Calculated properties

Task: estimate the PBEsol ΔSCF on HSE06 geometries result for a Si atom (bonded to 3 O at 1.62 to 1.65 Å and 1 Ga at 2.49 Å; 2.9 Å from the defect's centre; 1.7 Å into the amorphous SiO2 from the interface at the Ga face (0001) of GaN) at an O vacancy with added H (charge -1; 0.9 Å into the amorphous SiO2 from the interface at the Ga face (0001) of GaN) in a stack of GaN capped with SiO2 on its polar surfaces (remark: atoms' shifts narrowly missed their lab check; one small model of the interface; atoms move off their sites; the frozen core made Si's shifts 12% too large in test molecules).
Answer: Si 2p XPS peak shift toward higher binding energy from the average position inside the amorphous SiO2 before the defect is introduced -1.89 eV, Si 2p core-level shift in the initial-state approximation, relative to the average for atoms inside the amorphous SiO2 in the absence of the defect -0.89 eV and final-state relaxation component of the silicon 2p photoemission shift from the average line inside the amorphous SiO2 before the defect is introduced -1.00 eV

Task: estimate the r2SCAN result for an O atom (bonded to 4 Zn at 1.91 to 2.07 Å) in a-InZnO (In:Zn = 1:2) (defect-free, melt-quenched sample 6) (remark: such values missed their lab check; a learned potential made the glass).
Answer: NQCC C_Q for ¹⁷O 2.04 MHz and asymmetry parameter η of the electric field gradient tensor 0.38

Q: What does LAK on r²SCAN geometries give for an In atom (bonded to 5 O; 3.74 Å from the defect) at an O vacancy with one H 3.4 Å away (charge -1; as H on metal; the missing O was bonded to 3 In and 1 Ga; the metals nearest to the vacant site are In at 1.5 Å, In at 2.0 Å, Ga at 2.2 Å, In at 3.3 Å and Ga at 3.6 Å) in a-InGaO (In:Ga = 1:1) (remark: such values missed their lab check, which had only other elements; a learned potential made the glass; metals trap two of the electrons, and in HSE06 such forms are almost never as stable as charge +1)?
A: The ¹¹⁵In quadrupole coupling C_Q (eQV_zz/h) is 136 MHz.

Q: What does harmonic transition-state theory on rev-vdW-DF2 give for the dissociation of adsorbed CF3C(O)O into adsorbed CF2C(O)O and F on F-precovered Ir(111) (7.8 F atoms per nm²) (slab area 1.03 × 10⁻¹⁴ cm² per cell) (remark: this method missed its lab check on clean surfaces' barriers)?
A: The log10 k_fwd (s⁻¹) at 200 °C is -1.1, the log10 k_fwd (s⁻¹) at 300 °C is 1.3, the log10 k_fwd (s⁻¹) at 400 °C is 3.0 and the log10 of the reverse reaction rate per site in s⁻¹ at unit coverages and 300 °C is 9.2.